HSE06 gives interstitial H near the interface of SiO₂ with GaN of either polarity (in a-SiO₂, 3.4 Å from interface 2 with the N face (0001̄) of GaN, relaxed with 1 O bond(s) at charge +1 and 1 Ga bond(s) at charge -1) (remark: one site in one model; shallow levels aren't counted; includes a wider rearrangement of the stack) a charge state with minimum formation energy at the GaN VBM of 1 e and a q(EF = E_CBM), GaN of -1 e.
HISS predicts that an N dangling bond (backed by three Ga) with added F near the interface of Al2O3 on GaN(0001) (1.3 Å into the GaN from interface 2, the N face, (000-1), of GaN against Al2O3) (remark: one site in one model; shallow levels aren't counted; a lower structure may be missing; the passivant doesn't stay bonded at the defect; the defect moves or rebonds away from this site) has a charge state with minimum formation energy at the GaN VBM of 0.00 e and a q(EF = E_CBM), GaN of -2 e.
HISS gives interstitial H near the interface of Si₃N₄ with GaN of either polarity (0.2 Å into the amorphous Si3N4 from interface 2, the N face, (000-1), of GaN against Si3N4, bonded to 1 N at charge +1, bonded to 1 N at charge -1) (remark: one site in one model; shallow levels aren't counted; the H stays a proton, with its electrons on the stack's own atoms; its depth differs with its charge) a charge state with minimum formation energy at the GaN VBM of 1 e and a q(EF = E_CBM), GaN of -1 e.
r2SCAN predicts that interstitial H near the pseudomorphic Al₀.₂₅Ga₀.₇₅N/GaN(0001) interface (2.5 Å into the Al0.25Ga0.75N from interface 1, the Ga face, (0001), of GaN against Al0.25Ga0.75N, bonded to 1 N at charge +1, bonded to 3 Ga at charge -1) (remark: one site in one model; shallow levels aren't counted) has a charge state with minimum formation energy at the GaN VBM of 1 e and a q(EF = E_CBM), GaN of -1 e.